Computed values

r2SCAN predicts that a (110)-oriented film of muriate of potash (with a thickness of about 8 Å) has an ionization potential of 5.83 eV.
PBEsol predicts that a (001)-oriented monoclinic disilver carbonate surface (4.9 Å thick film) has an ionization potential of 5.80 eV.
PBEsol predicts that a (010)-oriented CdHg$_2$Te$_3$ surface in Imm2 (6.9 Å thick film) has an ionization potential of 5.11 eV.
HSE06@PBE predicts that an ultrathin sheet of antimony(III) bromide in C2/m (1-layer) has an ionization potential of 7.14 eV.
HSE06@PBE gives a (10$\bar{1}$0)-oriented ZrSiC$_2$ surface in P6$_3$mc (8.5 Å thick film) an ionization potential of 3.40 eV.
MS2 gives the (100) surface of TaNO in C2/m (18.6 Å film) an ionization potential of 6.93 eV.
PW91 gives the (0001) surface plane of low quartz (silicon(IV) oxide) (9.2 Å thick film) an ionization potential of 8.18 eV. In experiments on SiO2 (amorphous), the ionisation energy is 9.4 eV.
rev-vdW-DF2 gives an ultrathin sheet of SnBiSbTe$_4$ in R3m (2-layer) (remark: doubtful) an ionization potential of 5.03 eV.
WC predicts that a (001)-oriented rutile hafnium dioxide surface in P4$_2$/mnm (11.2 Å thick film) has an ionization potential of 5.45 eV.
HSE06@PBE predicts that the (001) surface of Na3SbS4 in I-43m (7.1 Å film) has an ionization potential of 7.16 eV.
PBE+D3(BJ) gives an ultrathin sheet of Ga$_2$Te$_2$ClI in P2/m (2-layer) an ionization potential of 5.69 eV.
AM05 gives an ultrathin sheet of Bi$_3$SbTe$_6$ an ionization potential of 5.22 eV.
PBE gives an ultrathin sheet of Al$_7$GaTe$_2$Se$_2$S$_4$ an ionization potential of 5.35 eV.
r2SCAN+D3(BJ) predicts that an ultrathin sheet of Zr$_2$SSe$_3$ in Cm (2-layer) (remark: doubtful) has an ionization potential of 6.03 eV.
PBE+rVV10L gives a sheet of WSeTe in P-3m1 (3 layers) (remark: doubtful) an ionization potential of 4.19 eV.
PBE predicts that the (100) surface of Ti2Ni2GeSi in Pmn21 (3.6 Å film) has an ionization potential of 4.23 eV.
PBEsol gives a (11$\bar{2}$0)-oriented HgZnS$_2$ surface in P3m1 (3.9 Å thick film) an ionization potential of 6.10 eV.
PBE predicts that a sheet of WSSe (remark: doubtful) has an ionization potential of 4.97 eV.
PBEsol predicts that a (11$\bar{2}$0)-oriented CdGePAs surface in R3m (10.2 Å thick film) has an ionization potential of 4.85 eV.
r2SCAN predicts that a (11$\bar{2}$0)-oriented hexagonal-diamond germanium surface in P6$_3$/mmc (hydrogen-terminated film, 6.1 Å thick) has an ionization potential of 5.11 eV.
WC gives the (11-20) surface of CsRbH2 in R-3m (4.4 Å film) an ionization potential of 3.19 eV.
HSE06@PBE predicts that a (0001) film of Si3N4 (about 7 Å thick, with P for the outermost N) has an ionization potential of 6.71 eV.
WC predicts that an ultrathin sheet of aluminum trichloride has an ionization potential of 8.07 eV.
HSE06@PBE predicts that the (001) surface of rock-salt ZnO in Fm-3m (6.4 Å film) has an ionization potential of 6.44 eV. When ZnO (P63mc) is measured, the ionisation energy is 7.7 eV (hole-blocking layer, quoted as HOMO level).